Simulation summary

r2SCAN+rVV10 gives bis(cyclopentadienyl)dimethylhafnium adsorbed on a full inhibitor layer of aniline (bound by aniline → C6H6N* + ½ H2; 1.9 per nm²) on bare Ru(0001) (1.57 nm² cell) (remark: not checked against measurements) a molecular ΔE_ads (negative for binding) of -0.94 eV.
transition-state theory on optB88-vdW//r2SCAN+rVV10 predicts that MoCl5 adsorbed on a full inhibitor layer of phenylphosphonic acid (bound by PhPO3H2 → PC6H6O3* + ½ H2; 4.5 per nm²), less one molecule per cell, on TiN(100) (clean surface) (1.78 nm² supercell) (remark: not checked against measurements; each molecule is taken to wait as the bound ion; the adsorbed precursor is ionized, so this holds only at about one per cell; with estimated vibrations) has an Arrhenius desorption activation energy of the intact molecule at 400 °C of 1.82 eV, a log10 of the molecular desorption rate constant in s⁻¹ at 250 °C of -0.7, a log10 of the molecular desorption rate constant in s⁻¹ at 400 °C of 3.2 and a log10 of the molecular desorption rate constant in s⁻¹ at 550 °C of 5.7.
rev-vdW-DF2//r2SCAN+rVV10 predicts that the reaction O-H* + Mn(EtCp)2 → O-Mn(EtCp)* + EtCpH (Mn(EtCp)2 = bis(ethylcyclopentadienyl)manganese) on amorphous SiO2 with 4.1×10¹⁴ OH/cm² (1.45 nm² supercell) (remark: r2SCAN+rVV10 missed its lab check on barriers; includes a change of spin, on which the methods differ by about 1 eV; one patch of a glass that a learned potential made; the slab has a lower form) has an activation barrier from the adsorbed state of 1.62 eV.
r2SCAN+rVV10 gives the reaction Hf(NMe2)4 → C8H23HfN4* + H* (by C-H scission, on the surface's metal atoms; Hf(NMe2)4 = tetrakis(dimethylamido)hafnium) at a full inhibitor layer of (dimethylamino)trimethylsilane (bound by SiMe3(NMe2) → SiC3H9* + C2H6N*; 1.2 per nm²) on W(110) with a (2×1) overlayer of 0.5 ML O in threefold hollow sites (1.70 nm² supercell) a net Bader charge of the reacting W atom at the TS of 0.54 e, a net Bader charge of the reacting C atom at the TS of 0.58 e and a net Bader charge of the reacting H atom at the TS of -0.35 e.
rev-vdW-DF2//r2SCAN+rVV10 predicts that the reaction HfCp2Me2 → HfC11H13* + CH3* (HfCp2Me2 = bis(cyclopentadienyl)dimethylhafnium) at a full inhibitor layer of aniline (bound by aniline → C6H6N* + ½ H2; 5.4 per nm²), less one molecule per cell, on Cu(111) (clean surface) (1.48 nm² supercell) (remark: not checked against measurements; a surface atom is drawn up, over an unknown barrier; from a constrained structure, not a true saddle) has a ΔETS (vs. separated reactants) of 4.09 eV, an activation barrier from the adsorbed state of 4.59 eV and a ΔETS = ETS(with inhibitor) − ETS(without inhibitor), best site on each surface of 4.03 eV.
r2SCAN+rVV10 predicts that MoO2Cl2 adsorbed on a full inhibitor layer of butanethiol (bound by BuSH + F* → C4H9S* + HF; 4.2 per nm²), less one molecule per cell, on amorphous HfO2 with 6.7 F per nm² (1.19 nm² cell) (remark: not checked against measurements; one patch of a glass that a learned potential made; the slab has a lower form) has a molecular ΔE_ads (negative for binding) of -1.13 eV.
transition-state theory on optB88-vdW//r2SCAN+rVV10 gives the reaction N-H* + Hf(NMe2)4 → N-Hf(NMe2)3* + HNMe2 (Hf(NMe2)4 = tetrakis(dimethylamido)hafnium) at a full inhibitor layer of (3-aminopropyl)triethoxysilane (bound by APTES → SiC9H22NO3* + H*; 1.7 per nm²), less one molecule per cell, on amorphous Si3N4 with 4.3 NH2 and 4.3 NH per nm² (1.16 nm² cell, gas at 10 Pa) (remark: not checked against measurements; its edge-sharing tetrahedra may be unusually reactive; one patch of a glass that a learned potential made; the slab has a lower form; with estimated vibrations) an Ea(from adsorbed state, 250 °C) in the Arrhenius rate law of 0.32 eV, a log10(k/s⁻¹) from the adsorbed state at 250 °C of 10.0, a log10(k_rev/s⁻¹) at 250 °C of 10.6 and a log10 of the reaction probability per impingement at T = 250 °C of -4.0.
rev-vdW-DF2//r2SCAN+rVV10 gives the reaction MoO2Cl2 → MoO2Cl* + Cl* at a full inhibitor layer of (dimethylamino)trimethylsilane (bound by SiMe3(NMe2) → SiC3H9* + C2H6N*; 1.1 per nm²) on Mo(110), with half a layer of O in threefold hollows (2×1) (1.82 nm² cell) (remark: not checked against measurements; the inhibitors move aside, over an unknown barrier) a ΔE, separated reactants → adsorbed products of -2.24 eV.
transition-state theory on rev-vdW-DF2//r2SCAN+rVV10 predicts that the reaction Ru(dmpd)* + H2 → RuH(dmpd)* + H* (with that H on an atom that held the fragment) on hydroxylated monoclinic ZrO2(-111), with 4.5 bridging OH per nm², carrying the product of O-H* + Ru(dmpd)2 → O-Ru(dmpd)* + Hdmpd (supercell area 1.33 nm², p_gas = 10 Pa) (remark: not checked against measurements; includes a rearrangement of the surface; the precursor's own reaction is doubtful) has an Ea(from adsorbed state, 250 °C) in the Arrhenius rate law of 0.81 eV, a log10(k/s⁻¹) from the adsorbed state at 250 °C of 6.0 and a log10 of the site-normalised forward rate (s⁻¹) at 250 °C, reverse step neglected of -2.3.
transition-state theory on rev-vdW-DF2//r2SCAN+rVV10 gives the reaction C6H11O* + H* → C6H12O at a full inhibitor layer of 3-hexyne (bound by hexyne + H* → C6H11*; 2.8 per nm²) on OH-covered wurtzite CoO(0001) (5.7 bridging OH/nm²) as a model for the native oxide on Co (1.40 nm² supercell) (remark: r2SCAN+rVV10 missed its lab check on layers' densities and losses; the saddle may be that of another motion; this method nearly closes the oxide's gap) a log10 of the site-normalised net rate (s⁻¹) at 150 °C, parallel reactions not considered of -4.1, a log10 of the site-normalised net rate (s⁻¹) at 250 °C, parallel reactions not considered of -0.7, a log10 of the site-normalised net rate (s⁻¹) at 350 °C, parallel reactions not considered of 1.6 and a log10 of the site-normalised net rate (s⁻¹) at 450 °C, parallel reactions not considered of 3.3.